Calculated properties

formula	symmetry	theory	remark	maximum zone-center phonon frequency (no LO-TO splitting) [cm^-1]
Nb4Ru3Al	P4/mmm	GGA-PBEsol	without LO-TO splitting	299